Calculated properties

We ran r2SCAN+rVV10 on a single Ru adatom on a coherently strained Cu bilayer on a substrate of Mo(110) (remark: the adatom is metastable, as it's lower once it enters or rearranges the surface; the adatom is partly embedded, or the surface buckles under it; probably depends on the cell's size; functionals disagree on its spin; the added element's arrangement is assumed) and found that its nearest Cu neighbor distance at the minimum-energy binding site is 2.45 Å, its elevation above the unadsorbed surface's outermost atom at the energetically lowest site is 0.13 Å, its Bader charge q in the most favorable site is -0.12 e and its absolute Hirshfeld spin moment of the adatom at its most stable site is 1.62 Bohr magnetons.

When one Mn adatom on strained Cu(100) (εxx = εyy = +3%) is calculated with r2SCAN+rVV10, the nearest Cu neighbor distance at the minimum-energy binding site is 2.50 Å, the elevation above the unadsorbed surface's outermost atom at the energetically lowest site is 1.68 Å, the Bader charge q in the most favorable site is 0.53 e and the absolute Hirshfeld spin moment of the adatom at its most stable site is 4.74 Bohr magnetons.